Calculated properties

* inverse perovskite InSc3N: r2SCAN+SOC density of states N(E) averaged over approximately EF ± 0.4 eV 0.458 states/eV per atom
* Zn2Ni3Ti (110) [P4/mmm, No. 123], 5.8 Å slab: r2SCAN density of states N(E) averaged over approximately EF ± 0.2 eV 0.552 states/eV per atom
* AlIn5P5Sb [P3m1, No. 156], neutral In on the P site (In(P)) (site 2 of 5), 48-atom supercell: mBEEF (remark: doubtful: the moment doesn't fit the electron count, so bands are partly filled on this k-mesh) total spin moment per cell 0.656 μ_B, maximum local spin moment 0.119 μ_B
* Pd2Fe3 [P4/mmm, No. 123]: WC (remark: doubtful: it includes the strain energy of another functional's geometry) E_f -0.01 eV/atom
* AlCu2Zr5 (100) [I4/mmm, No. 139], 4.3 Å slab: HSEsol computed band gap 0.00 eV
* Au4Mg4Sr3 [Immm, No. 71], neutral Mg on the Au site (Mg(Au)) (8-fold site), relative to the pure elements, supercell of 33 atoms: r2SCAN ΔEf 2.09 eV
* Mg2CdZn2Se5 [P1], neutral Se vacancy (next to 4 Mg), 30-atom cell: PBEsol computed widest DOS gap near the Fermi level EF 1.082 eV, computed HOMO-LUMO energy gap ΔEHL 1.082 eV
* Cu2Pt3 (10-11) [R-3m, No. 166], 9.4 Å slab: LDA computed band gap 0.00 eV
* Ta2V3Mo [R-3m], Zr substituting for V, 1 in 12: rMS-RPBEl (remark: doubtful: the average over energy may be far from the value at the Fermi level itself, and can even change the other way) density of states N(E) averaged over approximately EF ± 0.4 eV 0.809 states/eV per atom
* Sn8Au2Pd3Ag [Pm, No. 6]: r2SCAN E_f -0.24 eV/atom
* D022 niobium trialuminide, Ta at the Al position (Ta(Al)) (site 2 of 2), 1/27 substitution: HSE06 density of states N(E) averaged over approximately EF ± 0.4 eV 0.214 states/eV per atom
* Al2CuPd [Fm-3m, No. 225]: HSE12 density of states N(E) averaged over approximately EF ± 0.4 eV 0.157 states/eV per atom